DFT results

Formula & Symmetry & Case & Method & Calculated band gap Eg [eV] & expt. \\
\hline
InGaP2 & P3m1, No. 156 & +1% uniaxial deformation along [0001] & r²SCAN & 1.00 & unstrained Ga0.5In0.5P (alloy, F-43m): band gap 1.92 eV (298 K, totally disordered alloy, near 1:1 Ga:In) \\
InAlSb2 & Cm, No. 8 & -2% uniaxial deformation along [001] & PBE & 0.56 & - \\
WReO6 & P4/mmm & -2.4% biaxial strain in the (001) plane & PBE & 0.00 & - \\
HfO2 & P42/nmc, No. 137 & - & PBE & 4.68 & HfO2 (phase not stated): band gap 5.5 eV (approximate) \\
Al4Se3S & P3m1, No. 156 & (0001) plane strained biaxially by -1.5% & GW (G0W0@PBE) & 2.21 & - \\
In4Te2SeS & P3m1 & - & HSE06 & 0.51 & - \\
Zn5S4Se & R3m & at 12 GPa & PBEsol & 2.04 & - \\
SnSi3O8 & P2/m, No. 10 & uniaxial ε_[001] = +1.5%, ε⊥ = 0 & r²SCAN & 3.72 & - \\
LiAlHf2O6 & Pmm2, No. 25 & - & PBE0@PBE & 4.61 & - \\
Ga2AlAs3 & P3m1, No. 156 & +3% biaxial (0001) strain at constant perpendicular cell length & GW (G0W0@PBE) & 0.77 & - \\
K4BeP2 & R-3m, No. 166 & - & PBEsol & 1.16 & - \\
Ta2O5 & Cmmm, No. 65 & - & HSE06@PBE & 3.98 & Ta2O5 (phase not stated): band gap 4.2 eV (300 K) \\
CrFeI4 & Cm, No. 8 & - & rev-vdW-DF2 & 0.00 & - \\
Na4BN2Cl & P4/mmm, No. 123 & keeping the Cu4BN2Cl lattice & HSEsol & 1.31 & - \\
tetragonal BaTiO3 & - & (001) plane strained biaxially by -0.5% & HSE06 & 3.18 & BaTiO3 (P4mm): band gap 3.2 eV (undoped) \\
K3As & Fm-3m & - & GW (G0W0@PBEsol) & 1.34 & - \\